Computed values

bare anatase TiO2(101), ordered monolayer of the alcohol C10H5F17O (R-OH → RO* + H*, R = 1H,1H,2H,2H-perfluorodecyl, H* on a surface anion) | optB88-vdW on rev-vdW-DF2 geometries (remark: this kind of calculation missed its lab check; at one density or more, protons moved, so the layer isn't quite the equation's product) | packing density with the lowest energy per molecule among 2.07, 2.58 and 3.45: 2.58 molecules/nm²
bare Al(111), ordered monolayer of the phosphonic acid C8H19O3P (R-PO(OH)2 → RPO3* + H2, R = octyl) | r2SCAN+rVV10 on rev-vdW-DF2 geometries (remark: this kind of calculation missed its lab check; at one density or more, the molecules pull a cation off the surface, and may etch it) | packing density with the lowest energy per molecule among 3.63, 4.15 and 4.84: 4.84 molecules/nm²
4H-SiC(0001), with one OH on each top Si atom, ordered monolayer of the aminosilane C16H34F3NSi (O-H* + R-SiMe2(NMe2) → O-SiMe2R* + HNMe2, R = 12,12,12-trifluorododecyl) | BEEF-vdW on rev-vdW-DF2 geometries (remark: this kind of calculation missed its lab check; on the hexagonally stacked one of this polytype's two terraces; at one density or more, the reference surface relaxed to a lower form) | packing density with the lowest energy per molecule among 2.04, 2.44 and 3.05: 2.04 molecules/nm²
clean GaN(10-10), ordered monolayer of the phosphonic acid C12H11O3P (R-PO(OH)2 → RPO3H* + H*, R = biphenyl-4-yl, H* on a surface anion) | BEEF-vdW on rev-vdW-DF2 geometries (remark: this kind of calculation missed its lab check; at one density or more, protons moved, so the layer isn't quite the equation's product) | packing density with the lowest energy per molecule among 2.43, 3.04 and 4.06: 3.04 molecules/nm²
clean Ir(111), ordered monolayer of the phosphonic acid C7H9O3P (R-PO(OH)2 → RPO3H* + ½ H2, R = benzyl) | r2SCAN+rVV10 on rev-vdW-DF2 geometries (remark: this kind of calculation missed its lab check) | packing density with the lowest energy per molecule among 3.93, 4.49 and 5.24: 3.93 molecules/nm²
bare Au(111), ordered monolayer of the phosphonic acid C11H26NO3P (R-PO(OH)2 → RPO3H* + ½ H2, R = 11-aminoundecyl) | optB88-vdW on rev-vdW-DF2 geometries (remark: this kind of calculation missed its lab check; without the herringbone reconstruction) | packing density with the lowest energy per molecule among 3.43, 3.92 and 4.58: 4.58 molecules/nm²
clean Cu(110), ordered monolayer of the thiol C18H38S (R-SH → RS* + ½ H2, R = octadecyl) | optB88-vdW on rev-vdW-DF2 geometries (remark: this kind of calculation missed its lab check; without the metal adatoms that real thiolates bind) | packing density with the lowest energy per molecule among 3.72, 4.46 and 5.58: 4.46 molecules/nm²
clean NiAl(110), ordered monolayer of the thiol C12H23F3S (R-SH → RS* + ½ H2, R = 12,12,12-trifluorododecyl) | rev-vdW-DF2 (remark: this kind of calculation missed its lab check) | packing density with the lowest energy per molecule among 2.89, 3.46 and 4.33: 2.89 molecules/nm²
clean Rh(111), ordered monolayer of the thiol C11H22S (R-SH → RS* + ½ H2, R = undec-10-enyl) | optB88-vdW on rev-vdW-DF2 geometries (remark: this kind of calculation missed its lab check) | packing density with the lowest energy per molecule among 4.02, 4.6 and 5.36: 4.02 molecules/nm²
bare Ta(110), ordered monolayer of the sulfonic acid C4H10O3S (R-SO3H → RSO3* + ½ H2, R = butyl) | r2SCAN+rVV10 on rev-vdW-DF2 geometries (remark: this kind of calculation missed its lab check) | packing density with the lowest energy per molecule among 3.72, 4.35 and 5.21: 3.72 molecules/nm²
H-capped Si(110) (every first-layer Si bearing a single H), ordered monolayer of the alkyne C20H38 (Si-H* + R-C≡CH → Si-CH=CHR*, R = octadecyl) | BEEF-vdW on rev-vdW-DF2 geometries (remark: this kind of calculation missed its lab check) | packing density with the lower energy per molecule (3.19 vs. 4.79): 3.19 molecules/nm²
hydroxylated wurtzite ZnO(0001), with 5.6 bridging OH per nm², ordered monolayer of the aminosilane C12H29NSi (O-H* + R-SiMe2(NMe2) → O-SiMe2R* + HNMe2, R = octyl) | rev-vdW-DF2 (remark: this kind of calculation missed its lab check; the polar slab has an unscreened field) | packing density with the lower energy per molecule (2.22 vs. 2.77): 2.22 molecules/nm²
pristine (-111) facet of monoclinic-phase HfO2, ordered monolayer of the phosphonic acid C7H9O3P (R-PO(OH)2 → RPO3H* + H*, R = benzyl, H* on a surface anion) | rev-vdW-DF2 (remark: this kind of calculation missed its lab check; at one density or more, a proton has passed between the heads, so the equation gives their average form; at one density or more, protons moved, so the layer isn't quite the equation's product) | packing density with the lower energy per molecule (2.29 vs. 4.58): 2.29 molecules/nm²
uncoated rutile-phase SnO2(110), ordered monolayer of the thiol C6H6S (R-SH → RS* + H*, R = phenyl, H* on a surface anion) | BEEF-vdW on rev-vdW-DF2 geometries (remark: this kind of calculation missed its lab check; sensitive to the slab's thickness) | packing density with the lowest energy per molecule among 2.33, 3.11 and 4.66: 2.33 molecules/nm²
bare Ni(111), ordered monolayer of the phosphonic acid C18H39O3P (R-PO(OH)2 → RPO3H* + ½ H2, R = octadecyl) | optB88-vdW on rev-vdW-DF2 geometries (remark: this kind of calculation missed its lab check) | packing density with the lowest energy per molecule among 3.21, 3.85 and 4.81: 3.21 molecules/nm²
uncoated rutile-phase GeO2(110), ordered monolayer of the phosphonic acid C18H39O3P (R-PO(OH)2 → RPO3H* + H*, R = octadecyl, H* on a surface anion) | optB88-vdW on rev-vdW-DF2 geometries (remark: this kind of calculation missed its lab check; sensitive to the slab's thickness; at one density or more, not every molecule is bonded to the surface; at one density or more, protons moved, so the layer isn't quite the equation's product) | packing density with the lowest energy per molecule among 2.8, 3.74 and 4.2: 2.80 molecules/nm²
clean RuAl(110), ordered monolayer of the thiol C11H22S (R-SH → RS* + ½ H2, R = undec-10-enyl) | BEEF-vdW on rev-vdW-DF2 geometries (remark: this kind of calculation missed its lab check; r2SCAN+rVV10's magnetism here may be an artefact) | packing density with the lowest energy per molecule among 3.19, 3.99 and 5.32: 3.99 molecules/nm²
clean Ag(111), ordered monolayer of the sulfonic acid C10H5F17O3S (R-SO3H → RSO3* + ½ H2, R = 1H,1H,2H,2H-perfluorodecyl) | r2SCAN+rVV10 on rev-vdW-DF2 geometries (remark: this kind of calculation missed its lab check) | packing density with the lowest energy per molecule among 2.32, 2.78 and 3.47: 3.47 molecules/nm²